DD-r²SCAN run on monoclinic HfO2, W_Hf–H_i pair, spin-polarized, total moment 1 μB at charge state +2 and 2 μB at charge state +1, not the lowest-energy structure but a metastable one at charge state +1 (remark: the pair isn't bound at some charges) finished: mass-weighted atomic displacement between the relaxed +2 and +1 charge states = 1.72 amu^½ Å, maximum ionic displacement between the +2 and +1 charge states = 0.11 Å
PBEsol ΔSCF on r²SCAN+rVV10 geometries run on α-cristobalite SiO2(101) with 4.9 single silanols per nm², O atom (in H2IO3Si; bonded to O and Si) of the adsorbed product of the step O-SiH2I* + O3 → O-SiHI(OOOH)* (earlier: SiH2I2 binds at O-H and loses I as HI), coverage 0.61 per nm² (remark: not checked against measurements; the product may have lower forms) finished: O 1s core-level shift (CLS) from O bonded to O in the free O3 molecule = -2.83 eV